- ZrTiGe2O8 in P2, neutral Ge vacancy (site 2 of 2), 24-atom cell: DD-r2SCANH (remark: doubtful) calculated widest gap near the Fermi level 1.603 eV